Computed values

formula  space group  system  functional  remark  isotropic part of the ²⁹Si hyperfine tensor [MHz]  ²⁹Si anisotropic HFCC A_aniso (A∥ = A_iso + 2A_aniso) [MHz]
diamond cubic Si  Fd-3m  Au on Si's site next to interstitial F, charge 0, spin 1, about Cs symmetry, nucleus: Si with 3 Si at 2.33 to 2.34 Å and 1 Au at 2.43 Å, with the most spin, mean of 3 alike  DD-PBE0 on HSE06 geometries  the ground state is unsure; the isotropic part lacks core polarization  -40.2  -15.9